According to transition-state theory on rev-vdW-DF2//r2SCAN+rVV10, the reaction HfCp2Me2 → HfC11H13* + CH3* (HfCp2Me2 = bis(cyclopentadienyl)dimethylhafnium) at a full inhibitor layer of aniline (bound by aniline → C6H6N* + ½ H2; 5.4 per nm²), less one molecule per cell, on pristine Cu(111) (1.48 nm² cell, gas at 10 Pa) (remark: not checked against measurements; a surface atom is drawn up, over an unknown barrier; from a constrained structure, not a true saddle; the final products' energy is unknown; with estimated vibrations) has a log10(net TOF / s⁻¹) at 150 °C, without competing reactions of -51.1, a log10(net TOF / s⁻¹) at 250 °C, without competing reactions of -41.7 and a log10(net TOF / s⁻¹) at 350 °C, without competing reactions of -35.3.